Calculated properties

Formula & Space group & System & measured & Theory & Result \\
\hline
Ni$_{4}$CuAgAl$_{2}$ & Cmmm & - & - & LDA & near-Fermi-level density of states (DOS, window half-width ≈ 0.4 eV) 0.419 states/eV per atom; mixing energy relative to Ni$_{2}$CuAl and Ni$_{2}$AgAl in the I4/mmm structure 9.740 meV atom⁻¹ \\
NiPd$_{3}$Ag & C2/c & - & - & r2SCAN & near-Fermi-level density of states (DOS, window half-width ≈ 0.4 eV) 0.802 states/eV per atom; spin polarization ratio near the Fermi energy -41.25 %; highest Gamma-point phonon wavenumber of the calculated cell 226.8 cm-1; largest local spin magnetic moment μ$_{spin}$ 1.153 μ_B; mixing energy relative to Pd$_{4}$Ag and Ni$_{4}$Ag in the Immm structure -4.606 meV atom⁻¹ \\
CoNi$_{3}$ & P4/mmm & - & CoNi3 (Fm-3m): ordered moment = 1.9 μB (for Co, neutron diffraction) & r2SCAN & near-Fermi-level density of states (DOS, window half-width ≈ 0.4 eV) 1.023 states/eV per atom; spin polarization ratio near the Fermi energy -72.39 %; largest local spin magnetic moment μ$_{spin}$ 1.962 μ_B \\
Ca$_{3}$Sn$_{2}$Cu$_{2}$As$_{4}$ & P$\bar{3}$m1 & - & - & vdW-DF-cx & near-Fermi-level density of states (DOS, window half-width ≈ 0.4 eV) 0.130 states/eV per atom \\
YSc$_{3}$Al$_{4}$Sn$_{4}$ & Cm & - & - & LDA & near-Fermi-level density of states (DOS, window half-width ≈ 0.4 eV) 0.435 states/eV per atom \\
Pd$_{9}$AlIn$_{2}$ & Immm & +2.4% biaxial strain in the (001) plane & - & PBEsol & near-Fermi-level density of states (DOS, window half-width ≈ 0.4 eV) 0.597 states/eV per atom; ΔE vs. the undeformed cell 8.684 meV atom⁻¹; mean in-plane stress (negative in compression) 3.483 GPa \\
TaNb2 & P4/mmm & - & - & r2SCAN+SOC & near-Fermi-level density of states (DOS, window half-width ≈ 0.4 eV) 1.350 states/eV per atom \\
Ta$_{2}$CO & P4/mmm & - & - & TM & near-Fermi-level density of states (DOS, window half-width ≈ 0.4 eV) 0.469 states/eV per atom \\
Mn$_{4}$Zn$_{3}$GaSi$_{4}$ & Amm2 & on the lattice of Mn4Zn3GaGe4 & - & r2SCAN & near-Fermi-level density of states (DOS, window half-width ≈ 0.4 eV) 0.447 states/eV per atom; spin polarization ratio near the Fermi energy -15.71 %; largest local spin magnetic moment μ$_{spin}$ 2.648 μ_B \\
Ba$_{6}$SrCa$_{2}$Zn$_{3}$ & Cmm2 & +1.5% biaxial strain in the (001) plane & - & r2SCAN+rVV10 & near-Fermi-level density of states (DOS, window half-width ≈ 0.4 eV) 1.125 states/eV per atom; mean in-plane stress (negative in compression) 0.448 GPa \\
Mg$_{2}$Sc$_{2}$Zn & I4/mmm & - & - & HSE06 & near-Fermi-level density of states (DOS, window half-width ≈ 0.4 eV) 0.556 states/eV per atom; highest Gamma-point phonon wavenumber of the calculated cell 247.0 cm-1 \\
HfTi$_{4}$VN$_{6}$ & P4/mmm & - & - & PBEsol & near-Fermi-level density of states (DOS, window half-width ≈ 0.4 eV) 0.499 states/eV per atom; G$_{VRH}$ 190.0 GPa; Hill-averaged Young's modulus 468.9 GPa; elastic stiffness constant C$_{11}$ 546.4 GPa; elastic stiffness constant C$_{12}$ 227.8 GPa; elastic stiffness constant C$_{13}$ 115.0 GPa \\